DFT results

| crystal | theory | hop reaction energy (EFS − EIS) [eV] | migration barrier [eV] |
|---|---|---|---|
| Li migration along the Si⁰-Si³⁺-O path at the Si(110)/SiO2 interface (model H, entry 52, Si-Si bond length 2.31 Å, Si-O-Si angle 146°) | HSE | -1.21 | 0.0881 |
| C atom migrating along Si(0)–Si(II)–O in Si(001)–SiO2 interface model A (entry 3, 2.40 Å Si–Si bond, 126° Si–O–Si angle) strained by +0.6% | PET-MAD (a learned potential) | 2.69 | 2.77 |
| Si⁰–Si²⁺–O diffusion pathway for oxygen at the interface between (001) silicon and SiO2 (charge state +1, model B, entry 20: Si–Si = 2.36 Å, Si–O–Si = 142°) | PET-MAD (a learned potential) | 5.74 | 6.06 |
| Si hopping along C(for Si³⁺)-O-Si⁴⁺ at a Si(001)/SiO2 interface, model B (across 1: Si-O-Si 123°) at -2.0% strain | HSE | 1.91 | 3.07 |
| Si⁰–Si²⁺–O migration pathway for arsenic at the interface between (110) silicon and SiO2 (strain +1.6%, charge state +1, model A, entry 40: Si–Si = 2.33 Å, Si–O–Si = 145°) | HSE | 1.23 | 2.24 |
| Tl moving between two O atoms bonded to the same Si⁴⁺ at the Si(001)/SiO2 interface (model A, around site 17, with Si–O–Si angles of 142° and 165°) | PET-MAD (a learned potential) | -2.69 | 0.418 |
| P migration along Si³⁺–O–Si³⁺ at the Si(111)/SiO2 interface (model A, across site 36, Si–O–Si angle 152°) | PET-MAD (a learned potential) | -0.201 | 0.986 |
| O hop in model A, entry 52 (Si(111)/SiO2 interface, path Si(0)-Si(+2)-SiH2 with SiH2 replacing O, r(Si-Si) = 2.43 Å, θ(Si-O-Si) = 142°) | PET-MAD (a learned potential) | 0.257 | 0.476 |
| hop of one sulfur atom along the Si¹⁺–O–Si⁴⁺ linkage at the interface of (110)-oriented silicon with SiO2 (model C, crossing path 10, Si–O–Si angle of 135°) | HSE06 (CP2K, on a learned potential's structure) | 0.277 | 0.875 |
| boron diffusing via Si⁰–Si³⁺–O at the SiO2/Si(110) interface strained by +1.0% (model A, entry 1: d(Si–Si) = 2.33 Å, ∠Si–O–Si = 125°) | PET-MAD (a learned potential) | -0.567 | 1.57 |
| H hopping along O-Al(for Si⁴⁺)-O in amorphous SiO2, model C (around 12: Si-O-Si 113° and 131°) | PET-MAD (a learned potential) | 0.780 | 1.63 |
| Al hopping along O-Si⁴⁺-O in amorphous SiO2, model A (around 79: Si-O-Si 137° and 138°) at -4.0% strain | r²SCAN (VASP, on a learned potential's structure) | 0.512 | 1.62 |
| P diffusion hop via O-Ge-O, with Ge occupying the Si⁴⁺ site, at a -5.0%-strained SiO2/Si(001) interface (model A, around site 28, ∠Si-O-Si = 148° and 148°) | PET-MAD (a learned potential) | 0.183 | 1.42 |
| O hopping along O-Ge(for Si⁴⁺)-O in amorphous SiO2, model E (around 31: Si-O-Si 120° and 120°) | HSE06 (VASP, on relaxed structures) | 0.161 | 2.20 |
| N hopping along Si⁰-Si²⁺-O at a Si(001)/SiO2 interface, model B (entry 30: Si-Si 2.37 Å, Si-O-Si 143°) at +0.4% strain | HSE06 (VASP, on a learned potential's structure) | 3.90 | 4.96 |
| Si³⁺–O–Si⁴⁺ migration path of Si in model D of the Si(110)–SiO2 interface (across 7, θ(Si–O–Si) = 127°) at a strain of -3.0% | HSE06 (CP2K, on relaxed structures) | -0.566 | 0 |